Calculated properties

formula	symmetry	system	theory	remark	DOS within ~0.4 eV of EF [states/eV per atom]
Pt10In2AsP	Pmmm	Ga substituting for Pt (site 5 of 5), 5% Ga	DFT-LDA	-	0.304
Ti4CN	Cmmm	neutral N vacancy, 24-atom cell	DFT (PBE)	-	0.684
NbW2MoSe8	Pmm2	Fe_W defect (site 2 of 2), 1 in 4	PBE+D3(BJ)	doubtful	0.122
HfTa2C3	P-3m1	-	DFT (PBE)	-	0.278